With rev-vdW-DF2//r2SCAN+rVV10, we obtain for the reaction C5H7O2* + H2 → Hacac + H* at a full inhibitor layer of acetylacetone (enol) (bound by Hacac + OH* → C5H7O2* + H2O; 2.8 per nm²) on Cu native-oxide surrogate, Cu2O(100) with 5.6 bridging OH per square nanometer (A = 1.43 nm² per cell) (remark: r2SCAN+rVV10 missed its lab check on layers' densities and losses; a higher saddle may lie on the way) an activation barrier (from the adsorbed state) of 0.97 eV and a transition-state energy (relative to the separated reactants) of 0.92 eV.